Compound & Space group & lab value & Method & Remark & Longitudinal acoustic velocity (polycrystalline average) [km/s] & Aggregate shear-wave velocity V$_{S}$ [km/s] & Elastic Debye temperature θ$_{D}$ [K] \\
\hline
HgTe & F-43m & longitudinal speed of sound = 2.76 km/s (298 K), Debye temperature = 141.5 K & DFT (PBE) & doubtful & 2.630 & 1.299 & 130.3 \\